DFT results

Rb3SrMn2F9 [P-3m1] was studied in HSE06 hybrid DFT, where its theoretical direct band gap equals 5.15 eV.
Within r2SCAN meta-GGA, Nb4LaS8 [C2/m] is found to have an EFG tensor eigenvalue Vzz for La of -20.8 ×10²¹ V/m², an EFG asymmetry parameter η at the La site of 0.30, a magnitude of the La quadrupole coupling constant of 104 MHz and a highest zero-field quadrupole resonance frequency of the La nuclei of 22.0 MHz.
NbTlKCl6 [P-31c] was studied in r2SCAN+rVV10, where its effective mass of conduction electrons within the a–b plane equals 5.7 m₀ and its electron mass parallel to the c-axis equals 8.2 m₀.
Within r2SCAN meta-GGA, AlCuNiZr [F-43m] (remark: metallic, and in good metals electrons carry most of the heat) is found to have an electronic thermal conductivity κe at room temperature estimated using the Wiedemann-Franz law of 18 W m-1 K-1, a ratio of bulk modulus to shear modulus of 2.76, a compressional wave velocity of 5.74 km s⁻¹, a speed of sound (transverse waves) of 2.84 km s⁻¹, a vm of 3.19 km s⁻¹, a θ_Debye of 389 K and a minimum lattice thermal conductivity of 1.1 W m-1 K-1.